Calculated properties

## methylated amorphous SiO₂ with 2.8 Si-CH₃/nm² and 1.4 OH/nm² (model of SiOCH), reaction O-H* + Hf(MeCp)2Me(OMe) → O-Hf(MeCp)2(OMe)* + CH4 (Hf(MeCp)2Me(OMe) = methoxo(methyl)bis(methylcyclopentadienyl)hafnium), 10 Pa gas pressure, 1.45 nm² cell
transition-state theory on HSE06-D3(BJ)//r²SCAN+rVV10 results
remark: r2SCAN+rVV10 missed its lab check on sticking probabilities; one patch of a glass that a learned potential made; the slab may have a lower form; with estimated vibrations
base-10 logarithm of the per-site net rate in s⁻¹ at 150 °C, assuming no competing reactions: 0.5
base-10 logarithm of the per-site net rate in s⁻¹ at 250 °C, assuming no competing reactions: -0.2
base-10 logarithm of the per-site net rate in s⁻¹ at 350 °C, assuming no competing reactions: -0.6
base-10 logarithm of the per-site net rate in s⁻¹ at 450 °C, assuming no competing reactions: -0.9

## CaTl₃ (No. 221)
PBEsol + Boltzmann transport with electron-phonon scattering results
remark: the same calculation in r2SCAN missed its lab check on Hall coefficients for a constant mean free path
ordinary Hall coefficient R_0 in the weak-field limit at 295 K (negative for electron-like carriers): -0.512 ×10⁻¹⁰ m³/C
phonon-limited μ_H(295 K): 3.4 cm²/Vs

## the gas-phase dissociative electron attachment e⁻ + YCl2(NCO) → YCl2⁻ + NCO
ωB97M-V//ωB97X-D3(BJ) results
remark: not checked against measurements
thermodynamic threshold energy at 0 K: 3.74 eV

## bare W(110), Hf atom (bonded to 3 N and 5 C) of intact adsorbed HfCp(NMe2)3, coverage 0.88 per nm²
RPBE ΔSCF on r²SCAN+rVV10 geometries results
remark: not checked against measurements; less sure for a transition metal in a compound
core-level Hf 4f7/2 binding-energy shift (relative to Hf bonded to 3 N and 5 C in gaseous HfCp(NMe2)3, after adding the adsorbate-free surface's work function): 0.04 eV

## gaseous SeBr2, name: selenium dibromide
ωB97X-D3(BJ) results
Hirshfeld charge of the selenium atom: 0.10 e
q_Hirshfeld per Br atom: -0.05 e

## amorphous Si3N4 with 4.3 F and 4.3 NH per nm², band of the N-H stretch of weakly hydrogen-bonded NH bonded to two Si (one mode per cell), supercell cross-section 1.2 nm²
DFT-PBEsol results
remark: one small patch, and a learned potential made the glass
average length of the stretching bonds: 1.023 Å

## vacuum-separated ZrO₂ (011) slab containing 8 cation planes and constructed from the non-centrosymmetric orthorhombic structure (space group Pca2_1), polar axis c, with 1 × (O added as a peroxide) on each face per 38 Å² cell, faces named by its polarization as cut
r²SCAN+rVV10 results
remark: not checked against measurements; the film left that phase as it relaxed, and what it became depends on the search; rough, as the bare film leaves this phase
ΔE_rxn for bare film + O₂ → surface peroxide, per O added (negative if exothermic): 0.082 eV

## V_O defect in amorphous InGaZnO₄ generated with a cooling rate of 270 K/ps, mean over samples
DFT-r2SCAN results
remark: a learned potential made the glass; not checked against measurements; the RPA puts such levels lower in energy
(+2/0) charge transition level below the conduction band minimum, between the most stable site of each charge state: -0.30 eV

## neutral Sn atom interacting with a neutral Tl atom in vacuum, spin-polarized (unrestricted), lowest state found
scalar-relativistic r²SCAN results
remark: spin-contaminated, so the true ground state's may differ
N_α − N_β at R = 0.6 Å: 1

## clean Si(001)-2×1, band of the bend of SiH bonded to three Si (2 modes per cell) at the reacting site after the step SiHCl3(g) → SiCl3* + H* (at the two atoms of one dimer (bare Si and bare Si)), 2.4 nm² cell
rev-vdW-DF2 results
remark: not checked against measurements; the product may have lower forms
per-cell infrared absorption intensity for light polarized normal to the surface: 2.5 km/mol

## bare Co(0001), reaction HfCl4 → HfCl3* + Cl* at a full inhibitor layer of ethanol (bound by EtOH → C2H5O* + ½ H2; 5.4 per nm²), less one molecule per cell,, 1.47 nm² cell
r²SCAN+rVV10 results
remark: not checked against measurements; the inhibitors move aside, over an unknown barrier; the reference layer relaxed to a lower form; the top may be a constrained point on the way into the layer
E_TS relative to the separated reactants: 0.03 eV
shift of the transition-state energy by the inhibitor, inhibited less uninhibited surface, each at its best site: 2.09 eV

## aqueous cleavage of the Ge-Si bond of Ge(OSiH3)(SiH3)2-SiH3 (a cluster model of SiGe under its native oxide) by F⁻, 1 M etchant, 3 more waters treated explicitly, associative channel
ωB97M-V/SMD//B3LYP-D4 results
remark: this method missed its lab check
relative Gibbs energy of the pre-reactive complex (25 °C, separated reactants as zero): 11.4 kJ/mol
ΔG of the first intermediate (adduct) vs. separated reactants at 25 °C: 20.2 kJ/mol
free energy of intermediate 2, with the bond cleaved and a new group on the centre, relative to the isolated reactants at 25 °C: 139.5 kJ/mol
Gibbs energy ΔG of transition state 3 (hydrogen transfer step) with respect to infinitely separated reactants at 25 °C: 144.8 kJ/mol
Gibbs free energy change from the separated reactants to the product complex at 25 °C: 5.7 kJ/mol

## O₆Pb₂TiZr (No. 160), Si-on-Zr substitution, chemical potentials referenced to the elemental phases
r²SCAN with HSE06 band edges results
remark: not checked against measurements
ΔH_f (E_F = E_VBM + E_g/2): 2.62 eV
most stable charge state with the Fermi level at midgap: 0.00 e

## clean (100)-oriented TiN surface, acetylacetone (enol) adsorbed, simulation cell cross-section 1.16 nm²
transition-state theory on rev-vdW-DF2//r²SCAN+rVV10 results
remark: not checked against measurements
Arrhenius activation energy of molecular desorption at 250 °C: 1.64 eV
log10(k_des/s⁻¹) for molecular desorption at 150 °C: 0.3
log10(k_des/s⁻¹) for molecular desorption at 250 °C: 4.1
log10(k_des/s⁻¹) for molecular desorption at 350 °C: 6.6
log10(k_des/s⁻¹) for molecular desorption at 450 °C: 8.4

## non-crystalline In–Ga–Zn oxide with [In]:[Ga]:[Zn] = 1:1:2, Zn atom (bonded to 3 O; 3.95 Å from the defect) at an O vacancy (charge +2; the missing O was bonded to 2 Ga and 1 Zn; nearest metals Ga at 1.7 Å, Zn at 1.9 Å, Ga at 1.9 Å, Zn at 3.3 Å and In at 3.3 Å)
LAK on r²SCAN geometries results
remark: such values missed their lab check; a learned potential made the glass; the structure isn't a minimum in HSE06; includes a lasting rearrangement of the glass
C_Q(⁶⁷Zn): 48.0 MHz

## zincblende GeSi, Au-on-Ge substitution, ordered structure, -1 charge state, defect concentration 1×10²⁰ cm⁻³, electron-phonon scattering neglected
r²SCAN + T-matrix and Boltzmann transport results
remark: this method missed its lab check on dopants that give free carriers; rough, as its electronic state depends on the k-points; the real, disordered material conducts heat much less well; sensitive to a small gap between the defect's levels
lattice thermal conductivity κ_L at 200 K: 35.2 W/(m K)
lattice thermal conductivity κ_L at 400 K: 23.0 W/(m K)
lattice thermal conductivity κ_L at 600 K: 18.2 W/(m K)

## W at the [11̄0]-tilt Σ3 (112) coherent twin boundary in body-centered cubic Mo, on Mo sites, solute coverage 2.74 atoms/nm²
LAK + Landauer transport results
remark: the same calculation in r2SCAN missed its lab check on pure metals' clean boundaries; the solute hardly binds there; the solute's site lies off the boundary plane; may not be converged
excess specific resistance relative to the clean boundary: 0.016 fΩ m²
areal resistance: 0.693 fΩ m²
mean electron reflection probability: 44.4 %
areal Landauer conductance: 0.6410 ×10¹⁵ S/m²

## neutral Pt atom interacting with a neutral Pb atom in vacuum, lowest electronic state found, relative to the separated-atom limit
scalar-relativistic CCSD(T) results
remark: not checked against measurements; lacks spin-orbit coupling, which matters here
pair interaction energy at an interatomic distance of 1.2 Å: 161.7 eV
pair interaction energy at an interatomic distance of 1.3 Å: 104.9 eV
pair interaction energy at an interatomic distance of 1.4 Å: 67.75 eV
pair interaction energy at an interatomic distance of 1.5 Å: 42.55 eV
pair interaction energy at an interatomic distance of 1.6 Å: 25.50 eV
pair interaction energy at an interatomic distance of 1.8 Å: 7.015 eV

## Cu (No. 225), vacancy-mediated Fe diffusion, replacing copper, with a copper-site vacancy as its partner
optB86b-vdW on r²SCAN geometries results
remark: not checked against measurements
activation energy for migration in three dimensions: 0.80 eV
highest saddle-point energy for solute jumps, relative to the most stable solute–vacancy pair: 0.80 eV
solute–vacancy binding energy (positive = attractive): 0.02 eV

## clean amorphous HfO₂, reaction Hf(NMe2)4 → Hf(NMe2)3* + NMe2* (Hf(NMe2)4 = tetrakis(dimethylamido)hafnium), simulation cell cross-section 1.19 nm²
rev-vdW-DF2//r²SCAN+rVV10 results
remark: r2SCAN+rVV10 missed its lab check on barriers; one patch of a glass that a learned potential made; other bonds change too; the adsorbed molecule has a nearly broken bond
activation barrier from the adsorbed state: 0.36 eV

## neutral Li atom interacting with a neutral Os atom in vacuum, lowest-energy electronic solution found, classical scattering integral over the repulsive part of the pair potential, energy as E_CM
scalar-relativistic PBE0 results
remark: not checked against measurements
momentum-transfer cross section at 100 eV: 2.07 Å²
momentum-transfer cross section at 300 eV: 1.14 Å²
momentum-transfer cross section at 1000 eV: 0.523 Å²
momentum-transfer cross section at 3000 eV: 0.222 Å²

## organosilicate glass (SiCOH) with two methyl groups to three Si (modelled as Si27C18O45H54), one NH3 molecule, at one cell's bottleneck, centred 1.89 Å from the nearest atom of the undisturbed glass, closest contact H to H 1.87 Å
r²SCAN on r²SCAN+rVV10 geometries results
remark: not checked against measurements; the glass is a bond-switching model; a lower path may be missing
overall permeation barrier along the optimal minimum-energy path (MEP) through the glass, referenced to the isolated gas species: 0.59 eV
E_a for diffusion (highest transition state on the easiest route through the glass vs. the most stable site): 0.76 eV

## PF₃ on Al/Rh-terminated RhAl(110)
RPBE//rev-vdW-DF2 results
remark: the same calculation in rev-vdW-DF2 missed its lab check on binding energies
Gibbs adsorption energy within the harmonic approximation at 200 °C and 10 Pa: 0.08 eV
Gibbs adsorption energy within the harmonic approximation at 300 °C and 10 Pa: 0.33 eV
Gibbs adsorption energy within the harmonic approximation at 400 °C and 10 Pa: 0.58 eV

## elementary step SiH₂OCH(CH₂N(CH₃)₂)(CH₃)* → SiH₂* + dmap* over Si-terminated NiSi₂(111), dmap: 1-dimethylamino-2-propoxide
RPBE//rev-vdW-DF2 results
remark: not checked against measurements
reaction energy with each species adsorbed separately: -0.10 eV

## bare Ru(0001), reaction TiCl4 → TiCl3* + Cl* at a full inhibitor layer of bis(dimethylamino)dimethylsilane (bound by SiMe2(NMe2)2 → SiC6H17N2* + ½ H2; 1.9 per nm²), less one molecule per cell,, 1.57 nm² cell, gas at 10 Pa
transition-state theory on rev-vdW-DF2//r²SCAN+rVV10 results
remark: not checked against measurements; with estimated vibrations
Arrhenius activation energy referenced to the adsorbed state at 250 °C: 0.18 eV
base-10 logarithm of the unimolecular rate constant from the adsorbed state in s⁻¹ at 250 °C: 11.4
log10(k_−1/s⁻¹) for the reverse step at 250 °C: 9.7
log10 of the site-normalised forward rate (s⁻¹) at 250 °C, reverse step neglected: 4.2

## reaction CHNH₂* → CHNH* + H* on Ru/Si-terminated CsCl-type RuSi(110)
rev-vdW-DF2 results
remark: not checked against measurements
reaction energy with each species adsorbed separately: 0.13 eV

## CH₃C(C)CH₃ adsorbate on TaSi₂(101̄2), Si-terminated
rev-vdW-DF2 results
net atoms-in-molecules (AIM) charge of the adsorbate: -2.05 e
work function change upon adsorption at one adsorbate per 1.53 nm²: -0.22 eV
largest harmonic frequency of the adsorbed species: 3003 cm-1

## Sn_Ga point defect in suspended monolayer GaTe
r²SCAN+rVV10 results
remark: not checked against measurements
formation energy when neutral (from α-Sn and solid Ga): 1.41 eV

## hydroxyl-covered β-Ga₂O₃(010) slab with 5.8 terminal and 5.8 bridging OH per nm² of surface, surface O atom (bonded to H and 2 Ga, and to Hf of the adsorbate; donating an H bond to O; 1.8 Å below the adsorbate-free surface's top heavy atom) beside the adsorbed product of the step O-H* + Hf(NMe2)4 → O-Hf(NMe2)3* + HNMe2, surface coverage 0.73 nm⁻²
r²SCAN on r²SCAN+rVV10 geometries results
remark: the product may have lower forms
initial-state Bader charge of O (no core hole): -1.32 e
atoms-in-molecules (AIM) charge on O with the core vacancy present and its charge counted: -0.89 e

## Rh(CH₂CHCH₂)(CO) + NH₃ → RhH(CH₂CHCH₂)(NH₂)(CO) (gas phase, oxidative addition)
ωB97X-D3(BJ) results
d(N–H) of the broken bond in the product: 2.65 Å
residual N···H Mayer bond order in the product after cleavage of that bond: 0.06
length of the new rhodium–nitrogen bond in the reaction product: 1.97 Å
Mayer bond order between the newly bonded Rh and N atoms in the product: 0.94
length of the new rhodium–hydrogen bond in the reaction product: 1.51 Å
Mayer bond order between the newly bonded Rh and H atoms in the product: 0.92

## non-crystalline In–Ga–Zn oxide with [In]:[Ga]:[Zn] = 1:4:1, O vacancy (charge +1; the missing O was bonded to 1 In and 2 Ga; nearest metals Ga at 1.5 Å, Ga at 1.8 Å, In at 2.2 Å, Ga at 3.4 Å and In at 3.4 Å)
HSE06 on r²SCAN geometries results
remark: not checked against measurements; a learned potential made the glass; this form is never the stable one in HSE06
second-moment width √M_2 of the full In, Ga and H ESR hyperfine envelope: 49.2 mT
standard deviation of the full EPR spectrum due to In, Ga and H hyperfine splittings excluding the largest-contributing nucleus: 32.5 mT
spin-density participation ratio normalised to a cell of about 170 atoms: 0.042

## amorphous In-Ga-Zn oxide (In:Ga:Zn = 1:2:1), O atom (bonded to 2 Ga and 1 Zn at 1.90 to 1.96 Å), defect-free, quenched sample 1
LAK on r²SCAN geometries results
remark: such values missed their lab check; a learned potential made the glass
nuclear quadrupole coupling constant C_Q of ¹⁷O: -5.08 MHz